Computed values

Compound, Space group, Case, Functional, Remark, Substitution energy E_sub [eV]
B2 CoAl, -, "Ga atom occupying an Al lattice site (Ga_Al), on 1 of 16 sublattice sites", MACE-MPA-0 (machine-learned potential), -, 0.64
alpha-Si3N4, -, "C atom occupying a N lattice site (C_N) (site 4 of 4), on 1 of 16 sublattice sites", DFT-PBE, doubtful: it includes the strain energy of another functional's geometry, 3.64
YAlO3, Imma, "Hf substituting for Y, 1 in 8", MACE-MPA-0 (machine-learned potential), -, 1.19
GeSb2Te4, R-3m, "Ga atom occupying a Ge lattice site (Ga_Ge), on 1 of 4 sublattice sites", DFT-PBEsol, -, -0.26
SiGe, R-3m, "Sb substituting for Ge, 1 in 14", DFT-PBEsol, doubtful, 0.90
TiVSi4, P21/m, "W substituting for V, 1 in 4", LAK, doubtful: it includes the strain energy of another functional's geometry, 1.25
cristobalite-type BPO4, I-4, "Ge atom occupying a B lattice site (Ge_B), on 1 of 5 sublattice sites", DFT-PBE, -, 4.35
GaB5P3As3, P3m1, "Pb atom occupying a B lattice site (Pb_B) (site 3 of 5), on 1 of 15 sublattice sites", DFT (LDA), doubtful: it includes the strain energy of another functional's geometry, 3.21
Ga2AlAs3, P6_3mc, "In atom occupying a Ga lattice site (In_Ga) (site 2 of 2), on 1 of 12 sublattice sites", DFT-r2SCAN, -, 0.25
Ga2SeS, P3m1, "As atom occupying a Se lattice site (As_Se) (site 2 of 2), on 1 of 8 sublattice sites", DFT (LDA), doubtful: it includes the strain energy of another functional's geometry, 1.52
ThTiB4, Cmmm, "La substituting for Th, 1 in 4", DFT-PBEsol, -, 0.97
HfTaSe4, P-3m1, "P substituting for Se (next to 3 Hf), 1 in 16", rev-vdW-DF2, -, 1.50
Pb4S3Se, R-3m, "Br atom occupying a S lattice site (Br_S) (site 2 of 2), on 1 of 12 sublattice sites", MACE-MPA-0 (machine-learned potential), -, -0.23
MgCdSn2O6, R3, "Sb atom occupying a Sn lattice site (Sb_Sn) (site 1 of 2), on 1 of 8 sublattice sites", DFT-PBE, doubtful: it includes the strain energy of another functional's geometry, 1.64
monoclinic ZrO2, P2_1/c, "Si atom occupying a Zr lattice site (Si_Zr), on 1 of 8 sublattice sites", rVV10, doubtful: it includes the strain energy of another functional's geometry, 4.16
In4Sb3As, P-43m, "Pb atom occupying an In lattice site (Pb_In), on 1 of 16 sublattice sites", PBEsol+D3, doubtful: it includes the strain energy of another functional's geometry, 0.74
GeSi7, R3, "In atom occupying a Ge lattice site (In_Ge), on 1 of 4 sublattice sites", SevenNet-0 (machine-learned potential), -, 0.40
SnSi3, P3m1, "Ga substituting for Sn, 1 in 9", DFT-PBEsol, -, -0.36
hexagonal WSi2, -, "Ga atom occupying a Si lattice site (Ga_Si), on 1 of 18 sublattice sites", WC, doubtful: it includes the strain energy of another functional's geometry, 0.22
GeSi3C3Sn, P3m1, "Sb substituting for Ge, 1 in 4", SCAN, doubtful: it includes the strain energy of another functional's geometry, 1.65
Cu, Fm-3m, "Hf at a substitutional site (Hf_Cu), on 1 of 27 sublattice sites", DFT-r2SCAN, -, 0.46
zinc-blende InP, F-43m, "Hg substituting for In, 1 in 16", PET-OMAD-S (machine-learned potential), -, 1.07
cobalt pentlandite (Co9S8), -, "Mn atom occupying a Co lattice site (Mn_Co) (6-fold site), on 1 of 18 sublattice sites", DFT-r2SCAN, -, 0.33
InAlS3, R32, "Sn atom occupying an In lattice site (Sn_In), on 1 of 6 sublattice sites", PBE+D3(BJ), doubtful: it includes the strain energy of another functional's geometry, 0.91